DFT results

PBEsol run on In7N2P5 [R3m] finished: arithmetic mean of the Voigt and Reuss shear moduli = 31.45 GPa, isotropic Young's modulus in the Voigt–Reuss–Hill (VRH) scheme = 82.80 GPa, c11 = 118.6 GPa, c12 = 52.34 GPa, c13 = 47.53 GPa, c33 = 145.7 GPa
PBEsol run on PbSnAs2 [I-42d] (remark: without LO-TO splitting) finished: highest optical phonon frequency at Γ = 219 cm^-1
HSE06 run on MgMnC2O6 [R-3], -1% equibiaxial strain in (10-10) (remark: without LO-TO splitting) finished: highest optical phonon frequency at Γ = 1492 cm^-1
PBEsol run on Cs2CaO2 [P-3m1] finished: volume = 23 Å³ per atom
PBEsol run on LaZrCu2Ga2 [P-6m2] finished: intrinsic resistivity at 300 K = 113 μΩ·cm
OFR2 run on Sr2Zn4GaSnGe2 [Amm2] finished: volume = 21 Å³ per atom
PBEsol run on CaZn2SSe2 [I-4m2] finished: static εr = 9
r2SCAN run on InBN2 [P-4m2], +0.75% equibiaxial strain in (110) finished: volume = 10 Å³ per atom
HSE06 run on D019 Mn3Ge, +2.4% equibiaxial strain in (11-20) finished: density of electronic states g(E) within roughly 0.2 eV on either side of the Fermi level = 0.535 states/eV per atom, spin polarization P close to the Fermi level = -51.76 %, highest spin moment of any atom = 4.305 μ_B, E_strain = 8.285 meV per atom, mean in-plane stress (negative in compression) = 3.168 GPa [experimental value: unstrained Mn3Ge (hexagonal, P63/mmc): ordered moment 2 μB (for Mn, neutron diffraction)]
PBEsol run on LaTaN2O [Pmc21] finished: formation energy = -2.1 eV/atom
LDA run on Zn3Cd [R-3m] (remark: doubtful) finished: density of electronic states g(E) within roughly 0.2 eV on either side of the Fermi level = 0.338 states/eV per atom, average vF = 10.52 10⁵ m/s
r2SCAN run on Rb2ZnGeS4 [I-42m] finished: directional harmonic mean hole mass ⟨1/mh*⟩⁻¹ = 0.864 m0
HISS run on Al4PAs3 [P3m1], on the lattice of Ga4PAs3 finished: theoretical smallest direct gap = 3.035 eV
PBEsol run on Cs2CdS2 [Ibam], +0.8% biaxial strain in the (010) plane finished: frequency of the lowest Γ-point optical mode (negative values denote imaginary frequencies) = 38.82 cm^-1, orientationally averaged electronic relative permittivity εr,∞ = 4.189, orientationally averaged refractive index in the long-wavelength limit = 2.047
SevenNet-0 (machine-learned potential) run on Pb2AlTaO6 [Fm-3m] finished: incompressibility = 175 GPa
WC run on Ba3SiSe2S2O [Cm] (remark: doubtful: it includes the strain energy of another functional's geometry) finished: mixing enthalpy with respect to R3m Ba3SiS4O and R3m Ba3SiSe4O = -4.447 meV per atom
SevenNet-l3i5 (machine-learned potential) run on Cu4Fe2SiGeS8 [Pm] finished: formation energy = -0.4 eV/atom
PET-OMat-S (machine-learned potential) run on NbAl [Cmcm] finished: frequency of the lowest Γ-point optical mode (negative values denote imaginary frequencies) = 120.2 cm^-1
r2SCAN run on TaNbAs2O10 [Amm2], cell parameters taken from TaNbV2O10 finished: frequency of the lowest Γ-point optical mode (negative values denote imaginary frequencies) = 78.78 cm^-1, orientationally averaged electronic relative permittivity εr,∞ = 3.581, orientationally averaged refractive index in the long-wavelength limit = 1.892
r2SCAN run on Ru2AuAl3 [P4/mmm], on the lattice of Ru2CuAl3 finished: ρλ along the c-axis = 23.49 10⁻¹⁶ Ω m²
PBEsol run on In2BSb3 [I-4m2] finished: frequency of the lowest Γ-point optical mode (negative values denote imaginary frequencies) = 29.96 cm^-1
MACE-MPA-0 (machine-learned potential) run on TaRu2Al [I-4m2] (remark: doubtful: the cell is unstable against strain in DFT) finished: c11 = 200.6 GPa, c12 = 293.0 GPa, c13 = 178.9 GPa, c33 = 325.6 GPa, c44 = 40.08 GPa
r2SCAN run on WIr7 [Fm-3m] finished: density ρ = 22.13 g/cc, mean NN distance = 2.727 angstrom, lattice parameter along the a axis = 7.714 angstrom, mean W-site bond distance (CN = 12) = 2.727 angstrom
PBEsol run on Ca2AlAsO6 [Fm-3m] finished: Hill-averaged Poisson ratio = 0.219, speed of sound (longitudinal, polycrystalline) = 8.883 km/s, aggregate shear-wave velocity VS = 5.330 km/s, Debye temperature from elastic constants = 812.4 K